According to r²SCAN+D3(BJ)+SOC, tetragonal YC2 (space group I4/mmm) (+1.8% shear strain between [100] and [001]) has a density of electronic states g(E) within roughly 0.2 eV on either side of the Fermi level of 0.240 states/eV per atom, a mean Fermi velocity ⟨vF⟩ of 9.681 10⁵ m/s, a ΔE vs. the undeformed cell of 0.168 meV atom⁻¹ and a shear stress τ of 0.216 GPa.
According to PBEsol+SOC, Ti₃Cr₂C₂N₃ (space group I4mm, no. 107) (at 12 GPa) has a density of electronic states g(E) within roughly 0.2 eV on either side of the Fermi level of 0.482 states/eV per atom, a max. atomic spin moment ms of 2.187 Bohr magnetons and a max. abs. orbital moment on a single atom of 0.035 Bohr magnetons.
According to r²SCAN+D4, C₈H₇BrO₂ (space group P1̄, no. 2) (at 8 GPa) (remark: doubtful) has a harmonic average of the effective mass of holes over crystal directions of 1.821 m_0.
According to HSE06, Li₂MgBr₄ (space group Cmmm, no. 65) (+1.6% uniaxial strain along [010], other dimensions held) has a computed minimum vertical band gap of 5.812 eV, a ΔE vs. the undeformed cell of 0.589 meV atom⁻¹ and an applied uniaxial stress (σ > 0 for tension) of 0.491 GPa.
At the MACE-MPA-0 (machine-learned potential) level, La₄CuPdSn₈ (space group Cm, no. 8) shows a ΔEf of -0.7 eV/atom.
At the r2SCAN level, Ni2B (space group I4/mcm) (+2.25% shear strain between [001] and [100]) shows a ⟨dNN⟩ of 2.096 Å, a shortest B–neighbor distance in the first coordination shell of 2.096 Å and a maximum first-shell bond length around boron of 2.130 Å.
At the PBEsol level, CaEu2Al6Ge6 (space group P-31m) (-4.5% biaxial strain in the (0001) plane, other dimensions held) shows a magnetization M of 0.9 μB/atom.
According to r2SCAN, Ti₃Cr₅ (space group Im3̄m, no. 229) (on the lattice of V3Cr5) (remark: doubtful) has a magnetization M of 0.6 μB/atom.